DFT results

DFT (r2SCAN) gives CdP2 (Pna21) a softest optical mode frequency at q = 0 (negative if unstable) of 57.28 cm^-1.
DFT-PBEsol predicts that InSb3N2As2 (P3m1, trigonal) (remark: doubtful: it relaxed to a cell whose proportions differ from the given one's by over 8%) has a V/N of 24.7 Å3/atom.
PET-MAD-S 1.6 (machine-learned potential) predicts that AlGaNP (P1, triclinic) (+0.75% uniaxial deformation along [100]) has a strain energy per atom of 0.443 meV/atom and a longitudinal stress in uniaxial tension (+) or compression (−) of 1.223 GPa.
SCAN+rVV10 predicts that In5AlAs2Sb4 (P3m1, trigonal) (biaxially strained by -2% in the (0001) plane) has a V/N of 30.4 Å3/atom.
hybrid DFT (HSE06) predicts that Ag2ZnGeS4 (Pc, monoclinic) has an electron effective mass m* of 0.20 m_0.
r2SCAN+D3(BJ)-ATM gives TiZnGa2 intermetallic (C2/m, monoclinic) a V/N of 14.7 Å3/atom.
PBEsol+U gives the barium nickel palladium oxide Ba2NiPdO6 (P3m1, trigonal) a hole effective mass mh* harmonically averaged over directions of 2.071 m_0, an isotropic shear modulus μ (Hill approximation) of 21.92 GPa, an E_Hill of 59.64 GPa, a highest zone-center phonon frequency of the computed cell of 617.0 cm^-1, a formation energy referenced to the P63mc phases of BaNiO3 and BaPdO3 of 5.726 meV/atom and a Poisson's ratio from the Hill-averaged bulk and shear moduli of 0.361.
r2SCAN+D3(BJ)-ATM predicts that ScPd4ZnGa2 (P4/mmm) has a calculated E_gap of 0.00 eV.